Compound & Space group & Case & Functional & Ionization potential [eV] & lab value \\
\hline
MgZnO$_2$ & No. 156 & (11$\bar{2}$0) slab, d$_{slab}$ = 9.8 Å & optB86b-vdW & 5.90 & - \\
PdF$_4$ & No. 109 & (110) slab, d$_{slab}$ = 9.3 Å & DFT (r2SCAN) & 8.99 & - \\
hexagonal CdTe & - & (10$\bar{1}$0) slab, d$_{slab}$ = 4.0 Å & PBE0@PBE & 6.23 & CdTe (F-43m): ionisation energy = 5.9 eV (photoemission threshold) \\
ZnHfO3 & R3c & (11-20) surface, 5.3 Å film & DFT-PBEsol & 6.58 & - \\
WTe2 & - & sheet, under -0.75% of biaxial strain in its plane & MS2 & 4.80 & - \\
chalcopyrite CuGaSe$_2$ & - & (110) slab, d$_{slab}$ = 3.9 Å & DFT (r2SCAN) & 5.78 & - \\
SrNi$_2$As$_2$ & No. 139 & (101) slab, d$_{slab}$ = 3.8 Å & DFT-PBEsol & 4.75 & - \\
BaGeF$_6$ & No. 166 & (11$\bar{2}$0) slab, d$_{slab}$ = 7.5 Å & vdW-DF-cx & 9.18 & - \\